Simulation summary

Within ωB97M-V/SMD//B3LYP-D4 with no outer waters, the water-solvated [Ni(H2P2O7)(H2O)5] complex (octahedral, triplet, ligand bound by 1 phosphoryl O, protonated at phosphoryl O ×2; ligand, in any protonation state: pyrophosphate) is found to have an intrinsic atomic orbital charge on Ni of 1.40 e, an intrinsic atomic orbital charge on the H2P2O7 ligand of -1.66 e, a mean intrinsic atomic orbital charge per water ligand of 0.05 e, an intrinsic atomic orbital charge on the most positive H of 0.435 e and a spin population on Ni of 1.78.